Simulation summary

InGaZnO4 (amorphous), O atom (bonded to 1 In, 2 Ga and 1 Zn; 2.36 Å from the defect) at interstitial H (charge +1; as a hydroxyl; nearest metals In at 2.3 Å, Ga at 2.4 Å, In at 2.5 Å, Ga at 2.6 Å and Ga at 2.9 Å) by HSE06 on r2SCAN geometries (remark: such values missed their lab check; a learned potential made the glass; the sign means little, as η is near 1) → C_Q (e²qQ/h) of ¹⁷O 2.38 MHz